First-principles data

Crystal, Symmetry, Case, Theory, Remark, net magnetization [Bohr magnetons per atom]
ZnRhF6, P3, -, DFT (r2SCAN), doubtful, 0.12
TiFe4Ir, F-43m, spins parallel, hybrid DFT (HSE06), -, 1.84
KCoAu3C6N6, P312, -, HSEsol, "doubtful: the run may have ended in a false, metastable or unconverged electronic or spin state", 0.06
Sr3Mn2FeO9, P3m1, -, TM, doubtful, 0.27
BaSrMnZn2As2O2, I4mm, -, MS-PBEl, -, 0.54
Cu2Co7Ni, P3m1, at 20 GPa, DFT (r2SCAN), -, 1.24
TaOsAgO6, P312, "+2% equibiaxial strain in (0001), other strain components zero", OFR2, -, 0.22
Mg2MnIBr5, Cm, ferromagnetic configuration, DFT (r2SCAN), -, 0.56
Co4Ge, C2/c, ferromagnetic configuration, hybrid DFT (HSE06), -, 1.47
defect chalcopyrite CoGa2S4, -, parallel magnetic moments, DFT (PBEsol), -, 0.43
CaLaMn4As4, P4/mmm, -, DFT-LDA, -, 1.05
Ti4CoCu8Al3, P4/mmm, under biaxial strain of -0.8% in the (001) plane, HISS, "doubtful: the cells may be in different spin or electronic states, so their differences needn't come from the stated change", 0.39
PuTl3, Pm-3m, "+4.5% equibiaxial strain in (111), other strain components zero", hybrid DFT (HSE06), -, 0.00
Cd4Co, Ibam, -, hybrid DFT (HSE06), -, 0.29
Ru2Co5Ni3, P3m1, -, WC, -, 0.92
FeCo2Rh, Pmm2, -, PBEsol+SOC, not the ground state, 1.48